First-principles data

When Fe(SeO4)Cl (P4/nmm) is calculated with HSE06, the theoretical E_g^dir is 3.43 eV.

We ran r2SCAN on Ag2ZnF5 (Cc) and found that its average partial charge on silver by Bader partitioning is 1.05 e, its average partial charge on zinc by Bader partitioning is 1.52 e and its average partial charge on fluorine by Bader partitioning is -0.72 e.

We ran r2SCAN on Ba3MgPt2O9 (P-3m1) and found that its principal EFG component V_zz at the Mg site is 0.06 ×10²¹ V/m², its quadrupole asymmetry parameter for magnesium is 0.00, its Mg quadrupolar coupling constant C_Q (absolute value) is 0.285 MHz and its highest zero-field quadrupole resonance frequency of the Mg nuclei is 0.085 MHz.

We ran r2SCAN on Li4RhNbO6 (C2) and found that its principal EFG component V_zz at the Rh site is -2.51 ×10²¹ V/m², its quadrupole asymmetry parameter for rhodium is 0.04, its principal EFG component V_zz at the Nb site is -1.72 ×10²¹ V/m², its quadrupole asymmetry parameter for niobium is 0.76, its Nb quadrupolar coupling constant C_Q (absolute value) is 13.3 MHz and its highest zero-field quadrupole resonance frequency of the Nb nuclei is 2.11 MHz.